Simulation summary

RPBE gives Te substituting for Cu at the Σ9 (221)[1-10] symmetric tilt grain boundary in fcc Cu (one Te atom per 0.39 nm² of boundary, pulled along its normal at 0 K with the lateral lattice held, 80-site bicrystal 5.1 Å across at its narrowest with boundaries 12 Å apart) (remark: not checked against measurements) a theoretical tensile strength change compared with the solute-free boundary of -35.3 %.